Simulation summary

silver tantalate in #167
functional: G0W0@r2SCAN
complexity factor of the electrons by G0W0: 6.2
electron mass by G0W0, in the lightest direction: 0.50 mₑ
electron mass by G0W0, in the heaviest direction: 0.55 mₑ
assured complexity factor of the electrons by G0W0: 3.6
assured density-of-states mass of the electrons by G0W0: 1.51 mₑ